DFT results

## tetragonal Al4PAs2Sb (I-4)
PBEsol results
bulk modulus: 70 GPa